With RPBE//rev-vdW-DF2, we obtain for the reaction Ir(Me-amd)* + H* → Ir* + HMe-amd* on Ir(111) (HMe-amd: N,N'-dimethylacetamidine, Me-amd: N,N'-dimethylacetamidinate) (remark: the saddle is only one stage's, and another may be higher; DFT didn't follow the whole path) an activation barrier from the separately adsorbed reactants of 1.90 eV.
With r2SCAN+rVV10//rev-vdW-DF2, we obtain for *MoF₆ + *Al → *MoF₅ + *AlF on Mo(110) (remark: the same calculation in rev-vdW-DF2 missed its lab check; an adsorbed state has a lower form, perhaps behind a barrier; the barrier may be too low, as DFT didn't follow the whole path) an activation barrier from the separately adsorbed reactants of 0.28 eV.
Calculations on the reaction Ru(C6H6)(chd)* + O* → Ru(C6H6)* + cyclo[CH(O)CH2CH2CHCHCH]* on Ru(10-15) (chd: 1,3-cyclohexadiene) with rev-vdW-DF2 (remark: this method missed its lab check; only an estimate, as no saddle converged) yield an activation barrier from the separately adsorbed reactants of 2.01 eV.
With optB88-vdW//rev-vdW-DF2, we obtain for *Rh(CH₃)(PF₃)₂ + *H → *Rh(PF₃)₂ + *CH₄ on Rh(111) (remark: the same calculation in rev-vdW-DF2 missed its lab check) an activation barrier from the separately adsorbed reactants of 0.64 eV.
With optB88-vdW//rev-vdW-DF2, we obtain for the reaction NH₃* + I* → NH₂* + HI* on Si-terminated tetragonal MoSi₂(112) (remark: the same calculation in rev-vdW-DF2 missed its lab check; a lower minimum lies just before the saddle) an activation barrier from the separately adsorbed reactants of 1.18 eV.
With RPBE//rev-vdW-DF2, we obtain for the reaction CH3N(CH3)CHCHN(CH3)CH3* + O* → CH3N(CH3)CHCN(CH3)CH3* + OH* on Co(0001) an activation barrier from the separately adsorbed reactants of 0.97 eV.
Calculations on *BH₃ + *Cl → *BH₂ + *HCl on Cu(111) with rev-vdW-DF2 (remark: this method missed its lab check) yield an activation barrier from the separately adsorbed reactants of 1.64 eV.